HISS+SOC gives Nb₂TaC₂ (space group Immm) a volume per atom of 13 Å3/atom.